Calculations on aqueous-phase Si–H scission by OH⁻ in the SiH(SiH₃)F-H cluster model of Si (associative attack at 1 molar etchant, with 3 more water molecules included explicitly) with LC-ωPBE-D3(BJ)/SMD//B3LYP-D4 (remark: this method missed its lab check; no saddle was found, so a constrained structure stands in for it) yield a Gibbs free energy difference ΔG at 25 °C of transition state 1 (Si-O formation accompanied by H transfer) with respect to the sum of the isolated reactants of 30.4 kJ mol⁻¹ and a Gibbs energy of the Si–H cleavage transition state (TS2) at 25 °C measured from the reactants at infinite separation of 25.3 kJ mol⁻¹.
Calculations on the aqueous cleavage of the Si-O bond of SiF2-O in the ring SiF2O(SiH2O) (a cluster model of strained SiO2) by water (helped by H3PO4) (3 further explicit waters, etchant at 1 mol/L, associative path) with ωB97M-V/C-PCM//B3LYP-D4 (remark: this method missed its lab check; no saddle was found, so a constrained structure stands in for it; in ωB97M-V/SMD it lies below a neighboring minimum, so is no barrier from that side) yield a ΔG of TS1 for Si-O bond formation at 25 °C with respect to the separate reactants of 25.0 kJ mol⁻¹.
Calculations on the aqueous cleavage of the Si-H bond of Si(SiH3)2F-H (a cluster model of silicon) by NH2O⁻ (3 further explicit waters, etchant at 1 mol/L, associative path) with ωB97M-V/SMD//B3LYP-D4 (remark: this method missed its lab check; no saddle was found, so a constrained structure stands in for it) yield a Gibbs free energy difference ΔG at 25 °C of transition state 1 (Si-O formation accompanied by H transfer) with respect to the sum of the isolated reactants of 25.0 kJ mol⁻¹.
With LC-ωPBE-D3(BJ)/SMD//B3LYP-D4, we obtain for In-O bond cleavage of the In(OH)₂(H₂O)-OGa(OH)₂(H₂O) cluster for an oxide of In, Ga, Zn or Sn such as IGZO or ITO, by HCl in aqueous solution (1 M pre-complexed etchant, +3 explicit H2O, new metal-ligand bond forms first) (remark: this method missed its lab check; includes the metal's uptake of water; the metal may hold too few waters; forms with a further bridge, which can be much lower, were left out) a ΔG of TS1 for In-Cl bond formation at 25 °C with respect to the separate reactants of -61.5 kJ mol⁻¹ and a free energy of the product complex with respect to the isolated reactants at 25 °C of -87.3 kJ mol⁻¹.